Calculated properties

Zinc replacing nickel (Zn_Ni) in Al2CoNi (C2/m, no. 12) (under +0.5% of biaxial strain in the (001) plane, 1 in 8) was studied in PBEsol, where its lattice constant a equals 5.731 Å, its lattice constant b equals 11.54 Å, its lattice constant c equals 2.821 Å, its mean distance from the doped site to its 14 nearest neighbours equals 2.672 Å and its change in volume per atom equals 0.904 %.
Within PBEsol, a (100)-oriented AlB2Mn2 MAB phase surface (8.6 Å film) is found to have a work function of 4.60 eV.
Within PBE, AuPd (R-3m, no. 166) (remark: doubtful) is found to have a density of states within about 0.2 eV of the Fermi level of 0.660 states/eV per atom.
FePdSi4 (R-3m, no. 166) was studied in AM05, where its density of states within about 0.4 eV of the Fermi level equals 0.363 states/eV per atom.
Measurements on Y2O3 (Ia-3) find an electron affinity of 1.84 eV. The (010) surface of Y2O3 (Pbcn) (8.7 Å film) was studied in PBE, where its electron affinity equals 2.62 eV.
Experiment gives SZn (phase not stated) an ionisation energy of 7.5 eV (photothreshold). Within RPBE+U, a (11-20)-oriented 9R-SZn surface (7.7 Å film) is found to have an ionization potential of 6.36 eV.
Within PBE+D3(BJ), Cs4AgAu3O4 (Fmm2) is found to have a volume of 26.9 Å³ per atom.
Within PBE, a (110)-oriented InKS2 surface (I-42d, no. 122) (7.6 Å film) (remark: doubtful: it includes the strain energy of another functional's geometry) is found to have a surface energy of 0.34 J/m².